Simulation summary

At the HSE06-D3(BJ)//r2SCAN+rVV10 level, the etch step (*Ge)2(*GeH)GeH + F2(g) → (*Ge)2(*GeH)GeF + HF(g) (F2 replacing H) on H/Ge(100)-(2×1) with H-Ge-Ge-H dimers (1.28 nm² supercell) (remark: not checked against measurements) shows an overall reaction energy (isolated reactants to isolated products) of -6.03 eV. According to RPBE//rev-vdW-DF2, CH3CH2CH* → CH3CH2C* + H* on Rh(100) (remark: not checked against measurements) has an energy change of the surface reaction, each species adsorbed on its own of -0.70 eV. At the optB88-vdW//rev-vdW-DF2 level, SiH3CH3(ads) → SiH2CH3(ads) + H(ads) on WSi2(112) (tetragonal, Si termination, Cl precoverage 8.0 nm⁻²) (1.24 nm² surface supercell) (remark: not checked against measurements; the surface itself rearranges; the layer rearranges into a lower form than its reference; the layer rearranges into a higher form than its reference, and a lower one may exist; the layer has a lower arrangement that the search missed; may include a further rebuilding of the surface) shows an energy change of the surface reaction, each species adsorbed on its own of 0.24 eV. According to rev-vdW-DF2//r2SCAN+rVV10, the etch step (*Si)2(*SiF)SiF → the surface without it + SiF2(g) (SiF2 leaving, with its neighbour's F; doped with P; P in place of a subsurface Si, two bonds from the site) on Si(100)-(2×1), with one F on each dimer atom (1.18 nm² cell) (remark: not checked against measurements; a state is metallic, and so sensitive to the k-mesh) has a reaction energy (to the separated products, at the best site found) of 3.61 eV. According to HSE06-D3(BJ)//r2SCAN+rVV10, the reaction O-Pd(acac)* + HCOOH → O-Pd(O2CH)* + Hacac (co-reactant's ligand exchange; following O-H* + Pd(acac)2 → O-Pd(acac)* + Hacac; the grafted Pd is bonded to one O and one OH of the surface) on α-cristobalite SiO2(101) with 4.9 single silanols per nm² (1.63 nm² cell) (remark: not checked against measurements; other bonds change too) has an overall reaction energy ΔE (isolated reactants → isolated products) of 1.08 eV and an energy change on desorption of the product molecule (adsorbed → gas) of 0.57 eV. According to rev-vdW-DF2, the reaction Ta(N(CH3)2)5* + H* → Ta(N(CH3)2)4* + HN(CH3)2* on N-terminated ε-TaN(10-11) (remark: this method puts whole depositions too far uphill) has an energy change of the surface reaction, each species adsorbed on its own of -1.59 eV. According to rev-vdW-DF2, the reaction NH* + O* → OH* + N* on Al/Cu-terminated θ-CuAl2(101) (remark: not checked against measurements; the surface itself rearranges) has an energy change of the surface reaction, each species adsorbed on its own of 0.71 eV. According to rev-vdW-DF2, the reaction Ta((CH3)3CN)* → Ta* + (CH3)3CN* on Al-terminated Al3Ta(110) precovered with 17.2 Al per nm² (1.4 nm² surface supercell) (remark: this method puts whole depositions too far uphill; the surface itself rearranges; the layer rearranges into a higher form than its reference, and a lower one may exist; an adsorbed state may be short-lived) has an energy change of the surface reaction, each species adsorbed on its own of 0.36 eV. At the optB88-vdW//rev-vdW-DF2 level, HCOOH* → COOH* + H* on Ir(100) (remark: not checked against measurements) shows an energy change of the surface reaction, each species adsorbed on its own of -0.88 eV. According to rev-vdW-DF2 on r2SCAN+rVV10 geometries, the reaction Al-O + HBr → Al-Br + H-O of one molecule with one Al-O bond in amorphous Al2SiO5 (at one 1.91 Å bond picked as typical, with the attacked Al bonded to 6 O, and the leaving O to 3 Al at angles of 95° and 164° to the bond) (remark: the same calculation in r2SCAN+rVV10 missed its lab check on reaction energies; a learned potential made the glass; other bonds change too; the search is unsure in glasses with a metal; the molecule falls apart with no barrier) has an overall reaction energy from the free gas molecule and guest-free glass to the product (negative if downhill) of 1.82 eV. According to optB88-vdW//rev-vdW-DF2, the reaction Hf(MeCp)2(NH)* + H* → Hf(MeCp)(NH)* + MeCpH* on Hf/N-terminated HfN(100) (MeCpH: 1-methylcyclopentadiene) (remark: this method puts whole depositions too far uphill; an adsorbate's ring lies on the surface, and has nearly left its metal) has an energy change of the surface reaction, each species adsorbed on its own of 0.46 eV. According to optB88-vdW//rev-vdW-DF2, the reaction Si2H6* → 2 SiH3* on Co/Si-terminated CoSi(100) precovered with 1.3 iPr-amd per nm² (1.56 nm² cell, iPr-amd: N,N'-diisopropylacetamidinate) (remark: not checked against measurements; it may split as it lands) has an energy change of the surface reaction, each species adsorbed on its own of -0.45 eV. According to r2SCAN+rVV10//rev-vdW-DF2, the reaction Ti(CH3)Cp2* → Ti(CH3)(Cp)* + (Cp)* on Si-terminated C49-TiSi2(021) (axes a < c < b) (remark: this method puts whole depositions too far uphill) has an energy change of the surface reaction, each species adsorbed on its own of -0.56 eV. According to r2SCAN+rVV10, the etch step (*NH)2(*O)Si(OH) + H2O(g) → (*NH)(*O)Si(OH)2 + *NH2 (H2O breaking the Si-N back bond, with a neighbouring group of the surface as the proton's relay) on amorphous Si2N2O with 1.7 NH2, 3.4 OH and 3.4 NH per nm² (at the Si that starts bonded to O at 1.62, O at 1.66, N at 1.70 and N at 1.73 Å, whose 1.73 Å bond breaks, 1.18 nm² cell) (remark: not checked against measurements; its edge-sharing tetrahedra may be unusually reactive; one patch of a glass that a learned potential made; one site of one small amorphous model; the surface is metastable, as it has a lower form) has a reaction energy from separated reactants to product of -0.88 eV. At the rev-vdW-DF2 level, the reaction Al(CH3CH(CH2)CH3)F2* → AlF2* + CH3CH(CH2)CH3* on Al-terminated D023-ZrAl3(110) (remark: this method puts whole depositions too far uphill) shows an energy change of the surface reaction, each species adsorbed on its own of 0.47 eV. At the r2SCAN+rVV10 level, the reaction AsH2* + H* → AsH* + H2(g) (elimination from an adsorbed fragment; the group's H leaves with the other site's H) at two bonded surface atoms (Ge-AsH2 and Ge-H) on otherwise hydrogen-terminated Si(110) surface (1.25 nm² surface cell) (remark: not checked against measurements) shows a ΔE_r (to separated products, best site found) of 1.28 eV.